Relaxed structures from a DFT study of these cases:
- Fe on Ga's site with added H near the interface of Al2O3 on GaN(0001)
- Fe on Ga's site near the interface of Al2O3 on GaN(0001)

They can include metastable forms and reference structures, such as a clean host or a free molecule. Learned potentials proposed many of the starting structures, and made any amorphous part.

A periodic cell (Al52FeGa74H5N75O79, net moment 4 μB), relaxed in HSE06:
286
Lattice="11.4785 0 0 -0.4415 11.47 0 -0.3313 -0.3754 23.6772" pbc="T T T"
N 7.863 5.504 0.036
N 0.795 10.093 0.034
N 8.743 2.463 0.11
N 2.527 4.013 0.066
N 10.956 4.791 0.119
N 6.966 8.559 0.144
N 6.545 0.18 0.221
N 0.336 1.693 0.187
N 4.751 6.271 0.163
N 1.684 7.068 0.248
N 3.907 9.37 0.18
N 10.048 7.838 0.287
N 9.158 10.895 0.277
Ga 5.166 1.491 0.658
Ga 2.158 2.204 0.688
Ga 7.357 3.745 0.667
Ga 4.311 4.475 0.741
Ga 2.547 10.633 0.734
Ga 8.304 0.737 0.845
Ga 10.478 3.016 0.767
Ga 1.226 5.249 0.793
Ga 9.579 6.009 0.796
Ga 6.557 6.756 0.764
Ga 3.482 7.577 0.807
Ga 0.344 8.363 0.83
Ga 5.675 9.836 0.811
Ga 10.968 11.344 0.793
Ga 8.688 9.089 0.876
N 5.197 1.454 2.645
N 2.113 2.216 2.656
N 10.507 2.981 2.717
N 7.402 3.738 2.667
N 4.309 4.497 2.704
N 1.23 5.272 2.735
N 9.617 6.022 2.746
N 6.534 6.794 2.723
N 3.44 7.565 2.741
N 5.661 9.864 2.745
N 2.548 10.632 2.7
N 10.959 11.382 2.735
N 8.294 0.701 2.771
N 0.359 8.34 2.764
N 8.729 9.098 2.797
Ga 3.442 0.958 3.309
Ga 5.646 3.227 3.32
Ga 4.767 6.279 3.349
Ga 3.885 9.357 3.34
Ga 6.513 0.194 3.354
Ga 0.358 1.706 3.351
Ga 8.732 2.493 3.364
Ga 2.551 3.986 3.353
Ga 10.946 4.758 3.383
Ga 7.845 5.507 3.352
Ga 1.677 7.051 3.386
Ga 10.062 7.81 3.383
Ga 6.963 8.574 3.394
Ga 0.801 10.12 3.397
Ga 9.183 10.89 3.39
N 6.522 0.189 5.304
N 3.441 0.971 5.26
N 0.354 1.701 5.307
N 8.746 2.477 5.321
N 5.652 3.24 5.28
N 2.542 3.992 5.312
N 10.948 4.756 5.337
N 7.853 5.524 5.303
N 4.763 6.295 5.303
N 1.671 7.048 5.332
N 10.068 7.814 5.33
N 6.976 8.588 5.335
N 3.895 9.349 5.284
N 0.806 10.117 5.349
N 9.188 10.884 5.335
Ga 5.199 1.466 5.931
Ga 7.413 3.747 5.943
Ga 4.317 4.506 5.918
Ga 6.534 6.799 5.942
Ga 3.436 7.573 5.939
Ga 5.651 9.873 5.943
Ga 2.596 10.651 5.867
Ga -0.085 -0.075 5.99
Ga 8.294 0.688 5.95
Ga 2.108 2.208 5.961
Ga 10.516 2.968 5.977
Ga 1.228 5.269 5.987
Ga 9.614 6.03 5.959
Ga 0.351 8.325 5.987
Ga 8.751 9.095 5.967
N 2.79 10.719 7.794
N 11.335 -0.042 7.922
N 8.27 0.689 7.904
N 5.199 1.487 7.879
N 2.095 2.2 7.927
N 10.52 2.963 7.939
N 7.416 3.748 7.892
N 4.309 4.517 7.864
N 9.587 6.001 7.91
N 6.534 6.814 7.889
N 3.422 7.582 7.893
N 0.314 8.23 7.916
N 8.758 9.089 7.919
N 5.664 9.883 7.892
N 1.22 5.257 7.959
H 1.855 10.452 8.092
Ga 6.503 0.214 8.543
Ga 8.738 2.464 8.532
Ga 5.644 3.256 8.498
Ga 2.566 3.982 8.538
Ga 4.762 6.302 8.483
Ga 6.984 8.611 8.511
Ga 3.922 9.343 8.533
Ga 3.464 1 8.58
Ga 0.342 1.669 8.631
Ga 10.904 4.752 8.576
Ga 7.831 5.525 8.555
Ga 1.671 7.059 8.581
Ga 10.03 7.749 8.586
Ga 9.14 10.899 8.575
Fe 0.216 9.921 8.857
N 5.622 3.259 10.425
N 4.774 6.323 10.408
N 6.982 8.67 10.444
N 6.473 0.253 10.491
N 3.388 0.925 10.527
N 8.732 2.461 10.47
N 2.593 3.974 10.503
N 7.801 5.533 10.519
N 3.842 9.38 10.467
N 9.201 10.895 10.537
N 0.335 1.634 10.636
N 10.868 4.745 10.554
N 1.689 7.026 10.57
N 10.056 7.74 10.551
N 0.769 9.996 10.719
Ga 7.382 3.72 11.049
Ga 1.216 5.212 11.008
Ga 10.465 2.932 11.141
Ga 4.369 4.559 11.068
Ga 6.505 6.876 11.069
Ga 3.481 7.591 11.08
Ga 8.769 9.11 11.095
Ga 5.623 9.928 11.056
Ga 8.262 0.683 11.168
Ga 5.138 1.524 11.161
Ga 2.113 2.213 11.203
Ga 2.518 10.61 11.207
Ga 9.52 6.012 11.278
Ga 0.325 8.207 11.312
Ga -0.537 11.287 11.366
H 8.286 0.657 12.708
O 1.084 5.031 12.841
O 6.589 7.4 12.831
O 4.793 1.935 12.933
O 7.308 3.373 12.872
O 4.756 4.775 12.918
O 3.889 7.515 12.88
O 9.081 8.971 12.928
O 5.324 10.002 12.87
O 1.831 2.458 13.044
O 10.384 3.004 13.082
O 9.028 6.139 13.141
O 2.55 10.849 13.101
O 0.215 7.845 13.204
O -0.288 10.751 13.163
Al 5.594 3.302 13.742
Al 8.146 7.682 13.666
Al 0.5 3.588 13.79
Al 5.298 8.392 13.802
Al 8.711 2.904 13.889
Al 4.034 6.081 13.908
Al 4.161 10.899 13.936
Al 0.833 6.368 13.96
Al 10.563 9.213 14.099
Al 1.13 11.143 14.336
Al 2.83 2.401 14.531
O 8.654 1.33 14.753
O -0.298 5.23 14.836
O 2.437 6.195 14.754
Al 9.33 5.742 14.92
O 6.967 8.628 14.853
O 5.525 0.476 15.009
O 4.119 3.577 15.003
O 4.256 9.427 14.971
O 5.085 6.87 15.054
O 9.629 7.631 15.112
O 0.428 0.784 15.223
O 3.039 0.752 15.229
O 6.653 2.977 15.219
O 8.96 4.026 15.18
O 0.707 9.622 15.248
O 9.44 10.254 15.244
Al 10.15 0.511 15.379
O 1.349 3.148 15.354
Al 7.018 1.173 15.585
O 7.522 5.948 15.671
Al 7.956 9.643 15.946
Al 6.498 7.329 16.122
Al 7.453 4.225 16.288
Al 4.495 0.847 16.499
Al 2.432 6.498 16.5
Al -0.154 5.088 16.637
O 7.241 11.094 16.553
Al 0.623 1.994 16.651
Al 4.336 3.955 16.731
Al 4.073 9.166 16.66
O 10.317 1.483 16.836
O 2.597 8.219 16.845
O 0.747 6.536 16.86
Al 0.969 9.068 16.894
O 9.731 5.831 16.966
Al 9.604 7.614 17.029
O 7.958 8.281 17.088
O 6.144 1.442 17.199
O 3.807 2.366 17.297
O 5.324 8.059 17.349
O 5.912 4.516 17.37
O 3.22 5.214 17.411
O 10.758 8.897 17.445
O 0.025 3.585 17.514
O 3.976 10.758 17.461
O 8.497 3.83 17.773
Al 9.53 2.459 18.034
Al 7.133 0.364 18.07
O 1.493 1.413 18.146
O 1.543 9.85 18.473
Al 9.057 5.363 18.701
O 8.482 1.178 18.754
Al 3.295 2.326 18.986
O 9.688 7.218 19.006
Al 5.065 7.686 19.064
Al 10.271 9.314 19.122
Al 1.527 -0.021 19.207
Al 5.886 4.643 19.198
O 5.901 10.796 19.25
O -0.637 11.03 19.312
Al 0.306 3.471 19.38
O 2.135 3.685 19.368
Al 2.924 5.328 19.374
O 4.643 6.019 19.414
O 1.662 6.648 19.449
O 3.738 8.817 19.426
O 8.68 10.125 19.367
Al 4.084 10.654 19.358
O 10.543 2.21 19.496
O 10.701 4.963 19.453
O 3.387 0.602 19.599
Al 9.854 0.507 19.68
O 4.806 3.28 19.676
O 7.53 5.208 19.706
Al 1.934 8.45 19.651
Al -0.207 6.67 19.818
O 6.489 8.105 19.94
Al 7.109 9.694 19.868
O 0.106 8.504 20.083
O 1.578 -0.282 21.135
O 6.732 2.104 21.347
O 0.53 3.626 21.307
O 3.043 5.148 21.299
O 3.971 10.625 21.32
O 9.315 0.636 21.411
O 3.4 2.288 21.541
O 5.803 4.782 21.529
O 2.034 8.652 21.468
Al 5.239 2.952 21.557
O 8.96 3.864 21.584
O 10.778 6.322 21.557
O 7.24 9.761 21.636
Al 3.16 0.459 21.671
Al 7.6 5.135 21.65
O 8.018 6.925 21.723
O 4.827 7.648 21.741
O 10.026 9.267 21.741
Al 2.233 3.65 21.85
Al 0.474 9.595 21.766
Al 8.344 2.142 21.902
Al 10.605 4.523 21.913
Al 6.63 8.072 21.886
Al 4.477 5.902 21.98
Al 3.659 9.008 22.003
Al 9.625 7.53 22.14
Al 8.763 10.481 22.136
H -0.022 1.297 22.846
H 6.253 -0.226 22.88
H 1.345 6.72 22.907
N 3.094 0.519 23.645
N 5.26 2.874 23.644

A periodic cell (Al52FeGa74H5N75O79, charge -1, net moment 3 μB), relaxed in HSE06:
286
Lattice="11.4785 0 0 -0.4415 11.47 0 -0.3313 -0.3754 23.6772" pbc="T T T"
N 7.864 5.505 0.037
N 0.793 10.095 0.027
N 8.742 2.465 0.107
N 2.526 4.014 0.071
N 10.956 4.794 0.118
N 6.963 8.56 0.143
N 6.539 0.18 0.222
N 0.336 1.697 0.183
N 4.749 6.273 0.164
N 1.685 7.069 0.245
N 3.906 9.371 0.18
N 10.047 7.839 0.28
N 9.154 10.895 0.272
Ga 5.161 1.491 0.669
Ga 2.158 2.203 0.696
Ga 7.356 3.747 0.674
Ga 4.311 4.477 0.75
Ga 2.545 10.635 0.736
Ga 8.3 0.738 0.844
Ga 10.476 3.018 0.768
Ga 1.226 5.252 0.802
Ga 9.58 6.013 0.802
Ga 6.556 6.758 0.771
Ga 3.48 7.579 0.816
Ga 0.343 8.363 0.829
Ga 5.671 9.836 0.82
Ga 10.966 11.346 0.79
Ga 8.687 9.088 0.878
N 5.188 1.454 2.651
N 2.114 2.215 2.658
N 10.501 2.986 2.712
N 7.397 3.74 2.668
N 4.308 4.499 2.706
N 1.229 5.276 2.739
N 9.615 6.027 2.748
N 6.531 6.795 2.725
N 3.437 7.569 2.746
N 5.654 9.864 2.749
N 2.544 10.632 2.692
N 10.953 11.385 2.725
N 8.286 0.704 2.764
N 0.356 8.34 2.756
N 8.725 9.095 2.794
Ga 3.433 0.949 3.333
Ga 0.355 1.71 3.35
Ga 5.641 3.225 3.333
Ga 6.508 0.195 3.365
Ga 8.729 2.494 3.369
Ga 2.549 3.988 3.361
Ga 10.944 4.761 3.39
Ga 7.844 5.51 3.362
Ga 4.763 6.282 3.359
Ga 1.671 7.058 3.401
Ga 10.065 7.816 3.397
Ga 6.959 8.577 3.404
Ga 3.873 9.364 3.361
Ga 0.797 10.121 3.396
Ga 9.175 10.891 3.385
N 6.514 0.19 5.308
N 3.428 0.953 5.278
N 0.349 1.711 5.293
N 8.742 2.479 5.32
N 5.646 3.234 5.287
N 2.541 3.997 5.314
N 10.945 4.762 5.337
N 7.854 5.527 5.309
N 4.761 6.295 5.307
N 1.663 7.059 5.342
N 10.073 7.823 5.339
N 6.969 8.592 5.34
N 3.878 9.354 5.296
N 0.787 10.121 5.322
N 9.169 10.885 5.316
Ga 4.315 4.506 5.927
Ga 11.38 -0.074 5.966
Ga 8.288 0.687 5.959
Ga 5.182 1.455 5.951
Ga 2.104 2.207 5.968
Ga 10.515 2.972 5.981
Ga 7.41 3.747 5.951
Ga 1.227 5.277 5.994
Ga 9.618 6.041 5.972
Ga 6.532 6.802 5.95
Ga 3.433 7.577 5.953
Ga 0.354 8.355 6.033
Ga 8.75 9.101 5.973
Ga 5.634 9.875 5.958
Ga 2.555 10.634 5.954
N 2.624 10.642 7.848
N 11.319 -0.039 7.864
N 8.277 0.682 7.908
N 5.18 1.471 7.892
N 2.099 2.212 7.921
N 10.518 2.977 7.936
N 7.416 3.752 7.897
N 4.315 4.517 7.869
N 9.61 6.038 7.918
N 6.541 6.816 7.893
N 3.433 7.574 7.899
N 8.763 9.094 7.919
N 5.648 9.88 7.901
N 1.223 5.273 7.961
N 0.357 8.348 7.963
Ga 6.503 0.21 8.543
Ga 8.743 2.46 8.526
Ga 5.638 3.241 8.5
Ga 2.568 3.981 8.535
Ga 4.767 6.305 8.486
Ga 6.986 8.62 8.509
Ga 3.861 9.374 8.522
Ga 3.413 0.911 8.571
Ga 0.347 1.647 8.61
Ga 10.908 4.763 8.572
Ga 7.851 5.538 8.551
Ga 1.664 7.095 8.573
Ga 10.098 7.818 8.579
Ga 9.195 10.889 8.556
Fe 0.817 10.245 8.715
H 1.574 0.079 9.35
N 5.633 3.259 10.429
N 4.784 6.32 10.412
N 6.994 8.667 10.445
N 6.493 0.25 10.496
N 8.738 2.462 10.467
N 2.601 3.968 10.503
N 7.811 5.533 10.516
N 10.066 7.744 10.543
N 3.855 9.377 10.475
N 9.225 10.887 10.517
N 3.417 0.923 10.551
N 0.334 1.641 10.637
N 10.875 4.746 10.553
N 1.702 7.013 10.568
N 0.799 9.96 10.717
Ga 7.392 3.72 11.044
Ga 1.226 5.207 10.998
Ga 5.632 9.924 11.044
Ga 10.472 2.931 11.132
Ga 4.374 4.556 11.063
Ga 6.514 6.874 11.06
Ga 3.488 7.59 11.074
Ga 8.784 9.111 11.079
Ga 8.29 0.673 11.15
Ga 5.154 1.522 11.162
Ga 2.121 2.202 11.194
Ga 2.531 10.604 11.223
Ga 9.531 6.02 11.259
Ga 0.336 8.204 11.273
Ga -0.501 11.257 11.309
H 8.328 0.659 12.694
O 1.09 5.026 12.838
O 6.593 7.388 12.83
O 4.821 1.933 12.942
O 7.318 3.384 12.875
O 4.755 4.772 12.92
O 3.891 7.508 12.882
O 9.082 8.974 12.921
O 5.345 9.989 12.87
O 1.841 2.459 13.049
O 10.389 3.007 13.083
O 9.031 6.14 13.134
O -0.272 10.745 13.144
O 2.57 10.855 13.127
O 0.215 7.846 13.197
Al 5.603 3.309 13.737
Al 8.152 7.682 13.652
Al 0.507 3.582 13.777
Al 5.305 8.375 13.793
Al 8.723 2.903 13.88
Al 4.028 6.073 13.91
Al 0.83 6.37 13.943
Al 4.187 10.879 13.929
Al 10.575 9.22 14.065
Al 1.132 11.152 14.321
Al 2.828 2.413 14.54
O 8.648 1.333 14.754
O -0.303 5.242 14.832
O 2.428 6.199 14.758
Al 9.329 5.74 14.906
O 6.972 8.618 14.851
O 5.519 0.466 15.015
O 4.115 3.591 15.01
O 4.267 9.412 14.971
O 5.086 6.857 15.055
O 9.627 7.623 15.111
O 0.419 0.796 15.196
O 6.646 2.978 15.226
O 8.965 4.022 15.181
O 9.445 10.248 15.232
O 3.022 0.78 15.262
O 0.717 9.641 15.25
Al 10.147 0.506 15.362
O 1.338 3.162 15.361
Al 7.012 1.173 15.581
O 7.524 5.94 15.675
Al 7.962 9.637 15.937
Al 6.5 7.323 16.116
Al 7.46 4.22 16.29
Al 4.484 0.846 16.498
Al 2.421 6.488 16.505
O 7.244 11.088 16.546
Al 0.62 1.978 16.639
Al -0.166 5.062 16.626
Al 4.346 3.958 16.734
Al 4.069 9.156 16.656
O 10.319 1.448 16.838
O 2.583 8.215 16.846
O 0.752 6.482 16.906
Al 0.975 9.101 16.894
O 9.729 5.827 16.973
Al 9.611 7.61 17.015
O 7.965 8.28 17.087
O 6.142 1.434 17.199
O 3.817 2.373 17.309
O 5.324 8.053 17.347
O 5.921 4.515 17.38
O 3.235 5.219 17.418
O 10.77 8.889 17.443
O -0.018 3.557 17.513
O 3.971 10.751 17.456
O 8.503 3.82 17.776
Al 9.555 2.459 18.025
Al 7.141 0.36 18.063
O 1.487 1.405 18.136
O 1.551 9.859 18.477
O 8.488 1.18 18.747
Al 9.062 5.359 18.699
Al 3.309 2.333 18.996
O 9.694 7.223 19.011
Al 5.066 7.684 19.062
Al 10.266 9.299 19.121
Al 1.523 -0.017 19.208
Al 5.893 4.645 19.204
O 5.901 10.795 19.243
O -0.639 11.018 19.314
Al 0.306 3.465 19.381
O 2.133 3.685 19.356
Al 2.928 5.327 19.372
O 4.647 6.018 19.421
O 3.74 8.816 19.421
O 8.677 10.121 19.359
Al 4.082 10.654 19.35
O 10.549 2.2 19.504
O 10.706 4.96 19.455
O 1.672 6.648 19.463
O 3.39 0.606 19.597
Al 9.852 0.501 19.675
O 4.81 3.284 19.686
O 7.536 5.207 19.708
Al 1.937 8.451 19.651
Al -0.199 6.667 19.813
O 6.489 8.103 19.938
Al 7.106 9.692 19.864
O 0.112 8.503 20.081
O 1.577 -0.276 21.132
O 6.733 2.108 21.346
O 0.534 3.626 21.308
O 3.048 5.141 21.3
O 3.972 10.626 21.315
O 9.31 0.633 21.406
O 3.398 2.29 21.538
O 5.806 4.786 21.533
O 2.037 8.659 21.466
Al 5.241 2.955 21.567
O 8.963 3.864 21.584
O 10.78 6.322 21.553
O 7.237 9.761 21.631
Al 3.161 0.46 21.672
Al 7.603 5.136 21.657
O 8.018 6.927 21.721
O 4.825 7.649 21.739
O 10.022 9.266 21.731
Al 0.474 9.598 21.762
Al 8.345 2.142 21.902
Al 2.233 3.65 21.861
Al 10.608 4.525 21.914
Al 6.628 8.073 21.888
Al 4.477 5.903 21.983
Al 3.661 9.01 22.006
Al 9.627 7.53 22.136
Al 8.76 10.48 22.134
H -0.018 1.304 22.842
H 6.243 -0.226 22.881
H 1.349 6.719 22.905
N 3.093 0.52 23.642
N 5.259 2.875 23.645

A periodic cell (Al52FeGa74H5N75O79, charge -1, net moment 3 μB), relaxed in HSE06:
286
Lattice="11.4785 0 0 -0.4415 11.47 0 -0.3313 -0.3754 23.6772" pbc="T T T"
N 7.859 5.506 0.034
N 0.789 10.098 0.027
N 8.738 2.467 0.104
N 2.525 4.015 0.068
N 10.953 4.795 0.11
N 6.957 8.563 0.141
N 6.534 0.181 0.222
N 0.333 1.699 0.183
N 4.747 6.274 0.162
N 1.682 7.072 0.244
N 3.903 9.374 0.179
N 10.043 7.842 0.28
N 9.151 10.898 0.272
Ga 5.156 1.492 0.671
Ga 2.157 2.205 0.693
Ga 7.352 3.748 0.671
Ga 4.308 4.479 0.748
Ga 2.542 10.636 0.736
Ga 8.293 0.742 0.841
Ga 10.471 3.023 0.762
Ga 1.222 5.252 0.793
Ga 9.576 6.012 0.794
Ga 6.553 6.76 0.768
Ga 3.479 7.582 0.813
Ga 0.34 8.367 0.827
Ga 5.665 9.838 0.823
Ga 10.962 11.349 0.789
Ga 8.68 9.091 0.871
N 5.18 1.454 2.653
N 2.113 2.218 2.654
N 10.494 2.994 2.706
N 7.39 3.741 2.666
N 4.304 4.5 2.704
N 1.226 5.273 2.729
N 9.609 6.026 2.737
N 6.529 6.798 2.721
N 3.439 7.573 2.741
N 2.538 10.635 2.693
N 10.947 11.391 2.726
N 8.277 0.709 2.761
N 0.351 8.343 2.755
N 8.714 9.101 2.785
N 5.644 9.866 2.752
Ga 3.426 0.948 3.339
Ga 0.352 1.724 3.334
Ga 5.635 3.225 3.332
Ga 6.499 0.196 3.367
Ga 8.723 2.498 3.365
Ga 2.546 3.99 3.361
Ga 10.942 4.768 3.386
Ga 7.84 5.511 3.357
Ga 4.762 6.283 3.355
Ga 1.675 7.054 3.384
Ga 10.051 7.816 3.376
Ga 6.951 8.58 3.403
Ga 3.864 9.367 3.371
Ga 0.794 10.127 3.395
Ga 9.163 10.894 3.372
N 6.504 0.189 5.311
N 3.416 0.951 5.284
N 0.345 1.735 5.277
N 8.738 2.482 5.318
N 5.641 3.23 5.287
N 2.539 3.997 5.315
N 10.945 4.774 5.334
N 7.85 5.524 5.303
N 4.764 6.293 5.3
N 1.673 7.051 5.315
N 10.046 7.82 5.309
N 6.96 8.596 5.339
N 3.86 9.362 5.307
N 0.77 10.131 5.331
N 9.155 10.893 5.307
Ga 11.362 -0.043 5.9
Ga 7.402 3.748 5.949
Ga 4.315 4.507 5.927
Ga 6.531 6.802 5.948
Ga 3.435 7.573 5.949
Ga 8.273 0.692 5.957
Ga 5.172 1.453 5.955
Ga 2.102 2.211 5.969
Ga 10.507 2.99 5.973
Ga 1.23 5.284 6.001
Ga 9.61 6.045 5.97
Ga 0.337 8.328 5.966
Ga 8.743 9.103 5.964
Ga 5.62 9.874 5.967
Ga 2.538 10.641 5.999
N 11.23 0.11 7.822
N 0.305 8.154 7.846
N 8.263 0.688 7.907
N 5.171 1.467 7.897
N 2.098 2.205 7.93
N 10.505 3.005 7.931
N 7.41 3.747 7.895
N 4.323 4.508 7.87
N 9.59 6.027 7.915
N 6.556 6.813 7.891
N 3.466 7.55 7.887
N 8.767 9.104 7.912
N 5.648 9.873 7.909
N 2.613 10.656 7.892
N 1.241 5.25 7.969
H 0.022 10.896 8.135
Ga 6.49 0.203 8.547
Ga 8.735 2.466 8.527
Ga 5.639 3.233 8.502
Ga 2.584 3.974 8.546
Ga 4.788 6.295 8.487
Ga 6.987 8.617 8.509
Ga 3.847 9.363 8.54
Ga 3.41 0.905 8.583
Ga 0.344 1.752 8.626
Ga 10.914 4.788 8.575
Ga 7.848 5.527 8.555
Ga 1.705 7.067 8.598
Ga 10.078 7.801 8.579
Ga 9.151 10.892 8.572
Fe 1.093 9.584 8.855
N 5.645 3.256 10.43
N 4.804 6.315 10.415
N 7.021 8.663 10.446
N 6.503 0.248 10.501
N 8.748 2.46 10.467
N 2.617 3.956 10.514
N 7.828 5.53 10.52
N 10.096 7.748 10.546
N 3.889 9.371 10.5
N 9.238 10.89 10.516
N 3.413 0.917 10.553
N 0.354 1.643 10.62
N 10.887 4.742 10.557
N 1.725 6.982 10.609
N 0.848 9.994 10.775
Ga 7.401 3.72 11.049
Ga 1.239 5.189 11.02
Ga 10.48 2.929 11.135
Ga 4.389 4.555 11.069
Ga 6.533 6.872 11.065
Ga 3.506 7.584 11.085
Ga 8.81 9.108 11.082
Ga 5.66 9.917 11.053
Ga 8.297 0.674 11.156
Ga 5.159 1.52 11.16
Ga 2.137 2.198 11.211
Ga 9.549 6.022 11.264
Ga 0.375 8.218 11.289
Ga 2.572 10.606 11.257
Ga -0.475 11.255 11.296
H 8.342 0.657 12.698
O 6.617 7.385 12.835
O 4.831 1.935 12.936
O 7.324 3.381 12.878
O 4.763 4.771 12.926
O 1.089 5.01 12.856
O 3.915 7.505 12.892
O 9.1 8.978 12.925
O 5.379 9.983 12.882
O 1.838 2.446 13.065
O 10.39 2.996 13.083
O 9.046 6.137 13.137
O 0.224 7.849 13.215
O -0.27 10.77 13.153
O 2.598 10.868 13.157
Al 5.606 3.307 13.739
Al 8.174 7.684 13.66
Al 0.5 3.574 13.79
Al 5.328 8.364 13.8
Al 8.724 2.898 13.884
Al 4.037 6.071 13.918
Al 4.217 10.861 13.936
Al 0.833 6.365 13.95
Al 10.592 9.237 14.065
Al 1.141 11.171 14.33
Al 2.82 2.422 14.562
O 8.646 1.329 14.759
O -0.305 5.239 14.838
O 2.434 6.2 14.761
Al 9.332 5.735 14.911
O 6.984 8.611 14.857
O 5.511 0.472 15.021
O 4.115 3.594 15.016
O 4.29 9.402 14.979
O 5.099 6.847 15.064
O 9.624 7.617 15.117
O 0.416 0.808 15.203
O 6.646 2.977 15.23
O 8.969 4.015 15.186
O 9.45 10.247 15.239
O 3.005 0.798 15.293
O 0.723 9.658 15.256
Al 10.147 0.505 15.367
O 1.332 3.172 15.376
Al 7.009 1.173 15.587
O 7.532 5.934 15.685
Al 7.967 9.635 15.944
Al 6.509 7.318 16.125
Al 7.461 4.216 16.296
Al 4.477 0.85 16.505
Al 2.423 6.489 16.508
O 7.24 11.085 16.548
Al 0.616 1.977 16.649
Al -0.163 5.055 16.63
Al 4.348 3.962 16.74
Al 4.074 9.153 16.662
O 10.315 1.441 16.848
O 2.583 8.218 16.847
O 0.756 6.473 16.91
Al 0.98 9.112 16.896
O 9.734 5.823 16.982
Al 9.615 7.606 17.016
O 7.97 8.279 17.096
O 6.14 1.434 17.204
O 3.818 2.379 17.319
O 5.923 4.515 17.386
O 3.238 5.223 17.423
O 5.327 8.049 17.353
O 10.776 8.884 17.444
O -0.028 3.553 17.523
O 3.971 10.75 17.459
O 8.502 3.819 17.782
Al 9.554 2.458 18.031
Al 7.14 0.359 18.066
O 1.483 1.41 18.148
O 1.552 9.863 18.481
Al 9.063 5.357 18.703
O 8.485 1.179 18.752
Al 3.31 2.336 19.005
O 9.697 7.224 19.016
Al 5.066 7.683 19.067
Al 10.265 9.296 19.121
Al 1.521 -0.015 19.214
Al 5.893 4.646 19.209
O 5.9 10.793 19.245
O -0.64 11.016 19.315
Al 0.305 3.46 19.387
O 2.132 3.688 19.359
Al 2.926 5.329 19.373
O 4.647 6.018 19.427
O 3.74 8.816 19.422
O 8.677 10.12 19.358
Al 4.081 10.655 19.351
O 10.546 2.197 19.511
O 10.704 4.957 19.468
O 1.672 6.651 19.465
O 3.39 0.607 19.599
Al 9.85 0.498 19.675
O 4.81 3.285 19.691
O 7.536 5.211 19.711
Al 1.937 8.453 19.652
Al -0.198 6.668 19.816
O 6.489 8.102 19.941
Al 7.106 9.691 19.864
O 0.112 8.505 20.084
O 1.575 -0.274 21.134
O 6.73 2.105 21.346
O 0.533 3.622 21.31
O 3.045 5.143 21.3
O 3.971 10.627 21.316
O 9.308 0.633 21.406
O 3.396 2.29 21.536
O 5.806 4.786 21.532
O 2.035 8.662 21.468
Al 5.24 2.955 21.568
O 8.959 3.864 21.582
O 10.782 6.326 21.556
O 7.235 9.762 21.631
Al 3.16 0.46 21.673
Al 7.601 5.138 21.657
O 8.017 6.929 21.723
O 4.823 7.65 21.738
O 10.02 9.269 21.732
Al 0.471 9.599 21.762
Al 8.343 2.143 21.898
Al 2.232 3.651 21.859
Al 10.605 4.526 21.904
Al 6.626 8.074 21.888
Al 4.476 5.904 21.98
Al 3.659 9.012 22.006
Al 9.625 7.532 22.135
Al 8.758 10.481 22.134
H -0.021 1.306 22.842
H 6.236 -0.226 22.881
H 1.346 6.724 22.904
N 3.09 0.521 23.641
N 5.255 2.875 23.644
